First-principles data

Crystal	Case	Method	Length of the new Sn-Si bond in the product [Å]	Length of the new Cl-Si bond in the product [Å]
2×1-reconstructed Si(100) with both atoms of each dimer terminated by one Cl apiece	reaction SnCl4 → SnCl3* + Cl* (opening one of the surface's Si-Si bonds), cell footprint 1.18 nm²	r²SCAN+rVV10	2.64	2.11